Calculated properties

compound, symmetry, system, method, remark, formation energy [eV]
ordered Hf0.25Ti0.75N, "R-3m, no. 166", "V_{N}[0] center (next to 6 Ti), 32-atom cell, from the pure elements", PET-OMAD-S (machine-learned potential), -, 2.7
tetragonal ZrAl3, -, "C_{i}[0] center, 40-atom cell, Al-rich", PET-OMAD-S (machine-learned potential), -, 1.3
4H-Ge, -, "V_{Ge}[0] center (site 2 of 2), 32-atom cell, from the pure elements", DFT-PBEsol, doubtful: it includes the strain energy of another functional's geometry, 2.2
Ga2Al2N3As, "Cm, no. 8", "N_{i}[0] center, 32-atom cell, from the pure elements", DFT-PBE, -, 1.9
TiSi2O6, "C2, no. 5", "V_{O}[0] center (site 3 of 3), 36-atom cell, from the pure elements", r2SCAN+rVV10, -, 5.8
ordered Zr0.5Ti0.5N, "R-3m, no. 166", "V_{Ti}[0] center, 28-atom cell, from the pure elements", PET-OMAD-S (machine-learned potential), -, 3.7
ordered Hf0.5Zr0.5O2, "P-4m2, no. 115", "V_{O}[0] center (next to 2 Zr), 24-atom cell, from the pure elements", DFT (LDA), doubtful: it includes the strain energy of another functional's geometry, 6.6
ordered Hf0.5Zr0.5C, "P4/mmm, no. 123", "V_{Zr}[0] center, 32-atom cell, from the pure elements", DFT-PBEsol, -, 9.4
stannite Cu2CdSnS4, -, "V_{Cd}[0] center, 32-atom cell, from the pure elements", DFT (r2SCAN), -, 2.3
ZnS, "R3m, no. 160", "V_{S}[0] center (site 4 of 4), 32-atom cell, Zn-rich", LAK, doubtful: it includes the strain energy of another functional's geometry, 1.6
Sc2SeTe2, -, "neutral Se-on-Te antisite (6-fold site) in a sheet, 35-atom cell, from the pure elements", DFT-PBEsol, -, -0.7
TiPdGe, "P31m, no. 157", "C_{i}[0] center, 27-atom cell, from the pure elements", DFT-PBEsol, -, 1.6
cubic AlP, -, "V_{Al}[0] center, 54-atom cell, Al-rich", DFT-PBE, doubtful, 4.9
NbW2, "I4/mmm, no. 139", "O_{i}[0] center, 27-atom cell, W-rich", DFT-PBE, doubtful, -0.3
4H-SiC, P63mc, "neutral C vacancy (site 2 of 2), 32-atom cell, C-rich", LAK, doubtful: it includes the strain energy of another functional's geometry, 5.1
Ta2NbN3, "R32, no. 155", "V_{Ta}[0] center, 24-atom cell, from the pure elements", rSCAN, doubtful: it includes the strain energy of another functional's geometry, 3.8
GeSi6, "Cm, no. 8", "V_{Ge}[0] center (site 1 of 2), 42-atom cell, Si-rich", PET-OMat-S (machine-learned potential), -, 3.4
Ge2SSe, -, "neutral Ge vacancy (next to 2 S and 1 Se) in a sheet, 32-atom cell, from the pure elements", PET-MAD-S 1.6 (machine-learned potential), doubtful: it relaxed to a cell whose proportions differ from the given one's by over 8%, 1.3
monoclinic LiYO2, "P21/c, no. 14", "V_{O}[0] center (4-fold site), 32-atom cell, from the pure elements", DFT-PBE, -, 6.5
NbMoS2Se2, "P-6m2, no. 187", "V_{S}[0] center, 24-atom cell, from the pure elements", DFT (LDA), doubtful: it includes the strain energy of another functional's geometry, 3.0
PtNiTe2, "R3m, no. 160", "V_{Te}[0] center (next to 3 Ni), under +1.5% of biaxial strain in the (0001) plane, 28-atom cell, from the pure elements", MACE-MPA-0 (machine-learned potential), doubtful: it includes the strain energy of another functional's geometry, 1.8
ZrNb3C4, "R-3m, no. 166", "B_{i}[0] center, 32-atom cell, from the pure elements", optB88-vdW, doubtful: it includes the strain energy of another functional's geometry, 3.4
TiWPd2Si4, "P4/mmm, no. 123", "Pd_{W}[0] center, 32-atom cell, from the pure elements", DFT-PBEsol, -, -0.3
ordered Si1.5Ge0.5C, "Pmm2, no. 25", "V_{C}[0] center (site 1 of 3), 24-atom cell, from the pure elements", WC, doubtful: it includes the strain energy of another functional's geometry, 2.0